According to r2SCAN+rVV10, the potassium strontium tantalum oxide KSrTa<sub>2</sub>O<sub>6</sub> (P4/mmm, no. 123) has a K<sub>0</sub> of 210 GPa. At the DFT-r2SCAN level, ZnGa3 (Pm-3m) shows a K<sub>0</sub> of 65 GPa. According to r2SCAN+rVV10, Bi<sub>4</sub>Sb<sub>3</sub>Te (Pm, no. 6) has a K<sub>0</sub> of 39 GPa. According to DFT-r2SCAN, the strontium gold phosphide SrAu<sub>2</sub>P<sub>4</sub> (Fddd, no. 70) has a K<sub>0</sub> of 48 GPa. According to DFT-r2SCAN, V2Rh5Ge (Cmmm) has a K<sub>0</sub> of 239 GPa. At the r2SCAN+rVV10 level, the indium molybdenum oxide InMoO<sub>4</sub> (P2/c, no. 13) shows a K<sub>0</sub> of 173 GPa. According to DFT-r2SCAN, the titanium niobium oxide Ti<sub>2</sub>NbO<sub>5</sub> (C2/m, no. 12) has a K<sub>0</sub> of 197 GPa. At the DFT-r2SCAN level, Ba7Zn8W(CO3)8F16 (P1) shows a K<sub>0</sub> of 62 GPa. At the DFT-r2SCAN level, the scandium silicide Sc<sub>5</sub>Si<sub>4</sub> (Cmce, no. 64) shows a K<sub>0</sub> of 92 GPa. At the DFT-PBEsol level, ordered TiGe<sub>0.25</sub>Si<sub>0.75</sub> (P2<sub>1</sub>/m, no. 11) shows a K<sub>0</sub> of 152 GPa. According to DFT-r2SCAN, NdCo9Si4 (I4/mcm) has a K<sub>0</sub> of 196 GPa. According to DFT-PBEsol, Sr2NiGe3 (Fmmm) has a K<sub>0</sub> of 60 GPa. According to DFT-r2SCAN, the palladium indium selenide Pd<sub>5</sub>InSe<sub>2</sub> (I4/mmm, no. 139) has a K<sub>0</sub> of 40 GPa. At the r2SCAN+rVV10 level, tetragonal TlSe shows a K<sub>0</sub> of 31 GPa. In the lab, TlSe (I4/mcm) shows a bulk modulus of 26.8 GPa (TlSe type (TlSe I), polycrystal, 298 K, high-pressure X-ray diffraction). According to DFT-r2SCAN, Y2NiAl4Ge2 (I4/mmm) has a K<sub>0</sub> of 97 GPa. According to DFT-PBEsol, the yttrium germanide YGe<sub>3</sub> (Cmcm, no. 63) has a K<sub>0</sub> of 83 GPa.